Simulation summary

We ran r2SCAN molecular dynamics on the recoil ejection of Cl from the surface of α-quartz SiO2(0001) with 9.7 geminal silanols per nm², then modified (added HCl: 4.2 per nm²) (kick along the outward normal to the Cl atom, which has no covalent bonds to the surface and lies 1.03 Å below the highest atom, 1.44 nm² cell at 0 K) (remark: not checked against measurements; may be off, as the trajectory didn't conserve energy well) and found that its est. post-escape outward K.E. of HCl (recoil energy 2.07 eV) is 0.04 eV. When a defect pair of an Al-for-Hf substitution and a Ti-for-Hf substitution (AlHf–TiHf) in ferroelectric orthorhombic hafnium oxide (charge 0, spin 1/2, about C1 symmetry, nucleus: Hf with 7 O at 2.05 to 2.29 Å, 3.57 Å from the atom with the most spin) is calculated with DD-PBE0 on HSE06 geometries (remark: a lower, rearranged state exists; the electron may be partly the host's own), the integrated spin magnetization in the atom's Voronoi volume is 0.000 electrons.